Calculated properties

Calculations on the etch step (*O)2Si(OH)2 + H2O(g) + H2O(g) → (*O)Si(OH)3 + *OH + H2O(g) (H2O breaking the Si-O back bond, with a second H2O as the proton's relay; once the site has reacted with 1 H2O) on amorphous SiO2 with a free OH density of 1.4 nm⁻² (scission of the 1.63 Å bond at the Si with starting Si-O bonds of 1.61, 1.62, 1.63 and 1.63 Å, in-plane cell area 1.45 nm²) with transition-state theory on rev-vdW-DF2//r2SCAN+rVV10 (remark: r2SCAN+rVV10 missed its lab check on barriers; one patch of a glass that a learned potential made; one site of one small amorphous model; the barrier may be largely the molecule's release from another site; the products lie above the transition state; the surface is metastable, as it has a lower form) yield a log10 k (k in s⁻¹, reaction from the adsorbed state, 25 °C) of -1.3, a log10 k (k in s⁻¹, reaction from the adsorbed state, 250 °C) of 5.0 and a log10 k (k in s⁻¹, reaction from the adsorbed state, 600 °C) of 8.5.